DFT results

Formula & Symmetry & Case & Theory & Remark & Result \\
\hline
amorphous oxide of Ga and Zn in the atomic ratio 5:1 & - & O atom (bonded to 3 Ga at 1.86 to 1.93 Å) (the 2nd highest in coupling of 3 such), quenched sample no. 1, free of defects & LAK on r²SCAN geometries & such values missed their lab check; a learned potential made the glass & quadrupole coupling C_Q of ¹⁷O 5.81 MHz \\
NH_ad on N-term. ε-TaN(10-11) & - & - & rev-vdW-DF2 & - & net Bader charge on the adsorbate -1.07 e; work function change on adsorption (one adsorbate per 1.12 nm²) -0.18 eV; highest harmonic wavenumber of the adsorbate 3360 cm-1 \\
the reaction Ti(N(CH3)2)(NH)* + H* → Ti(NH)* + HN(CH3)2* on N/Ti-terminated TiN(100) & - & - & rev-vdW-DF2 & this method missed its lab check; the saddle is only one stage's, and another may be higher; DFT didn't follow the whole path & activation barrier from the separately adsorbed reactants 1.43 eV \\
MoF6* → MoF5* + F* on Mo(110) precovered with 7.1 F/nm² & - & lateral cell area: 1.12 nm² & harmonic transition-state theory on optB88-vdW//rev-vdW-DF2 & the same calculation in rev-vdW-DF2 missed its lab check on clean surfaces' barriers; the layer rearranges into a higher form than its reference, and a lower one may exist; it may split as it lands; no saddle, as the path falls straight to the products; further bonds break past the saddle & log10 of the backward rate constant in s⁻¹ (300 °C, per site at unit coverages) -1.2 \\
a-SiO2 (4.1 OH/nm²) & - & reaction O-H* + Hf(OiPr)4 → O-Hf(OiPr)3* + iPrOH (Hf(OiPr)4 = tetraisopropoxohafnium) at a full inhibitor layer of bis(dimethylamino)dimethylsilane (bound by SiMe2(NMe2)2 + H* → SiC4H12N* + C2H7N; 2.1 per nm²), less one molecule per cell,, slab cell with a surface area of 1.45 nm² & optB88-vdW//r²SCAN+rVV10 & not checked against measurements; an unconfirmed saddle; crowded by its periodic images; one patch of a glass that a learned potential made; the reference layer relaxed to a lower form; the slab has a lower form & activation barrier (from the adsorbed state) 0.25 eV \\
LuRhIn & Pnma & r2SCAN structure, axes b < a < c & DFT (PBEsol) & - & product ρλ of resistivity and mean free path (constant mean free path, along a) 17.8 ×10⁻¹⁶ Ω m²; product ρλ of resistivity and mean free path (constant mean free path, along b) 11.3 ×10⁻¹⁶ Ω m²; product ρλ of resistivity and mean free path (constant mean free path, along c) 37.7 ×10⁻¹⁶ Ω m²; product ρλ of resistivity and mean free path (constant mean free path, from the conductivity's mean over directions) 17.5 ×10⁻¹⁶ Ω m² \\
Ru(0001) (clean surface) & - & reaction MeSH → CH3S* + H* (by C-H scission; MeSH = methanethiol), slab cell with a surface area of 1.01 nm² & rev-vdW-DF2//r²SCAN+rVV10 & not checked against measurements & reaction energy (from the separated reactants to the adsorbed products, with the surface annealed) -1.80 eV \\
O-vacancy defect near the interface of an amorphous SiO2 film on amorphous InGaZnO4 (model #2) & - & d = 5.2 Å from interface 1 into a-InGaZnO4, first shell 1 Ga / 1 In / 2 Zn & r2SCAN meta-GGA & one site in one model; a nearby site is lower; a lower state of another sort isn't counted; not converged with the cell's size; a lower structure may be missing; the same calculation in HSE06 missed its lab check & effective correlation energy U (charge +1) -1.03 eV \\
the gas-phase ion-pair formation e⁻ + ReI5 → ReI4⁺ + I⁻ + e⁻ & - & - & B2GP-PLYP-D3(BJ)//ωB97X-D3(BJ) & not checked against measurements & thermochemical threshold energy at 0 K 5.95 eV \\
the gas-phase silylation RhCl(CO)2 + SiHCl3 → Rh(SiCl3)(CO)2 + HCl & - & - & r²SCAN-D4 on a saddle from the learned potential OrbMol-v2 & not checked against measurements; DFT didn't confirm this saddle & transition-state electronic energy relative to the separated reactants (singlet path) 117.9 kJ/mol \\
Al0.75Sc0.25N, layered hexagonal, buckling suppressed by constraint, Si dopant on 12.5% and compensating V_cation on 4.17% of cation sites & - & 0 GPa, Al28Sc12Si6N48 quasirandom supercell, single configuration & r2SCAN meta-GGA & not checked against measurements & energy relative to the wurtzite phase 173.3 meV per formula unit \\
bare m-HfO2(-111) surface & - & ordered monolayer of the alcohol C4H10O (R-OH → RO* + H*, R = butyl, H* on a surface anion), 2.29 × 10¹⁴ molecules/cm², 1 per cell & r²SCAN+rVV10 on rev-vdW-DF2 geometries & this kind of calculation missed its lab check; such changes were mostly too negative & change in work function on coating (the step in the vacuum level, with no band bending) -0.68 eV \\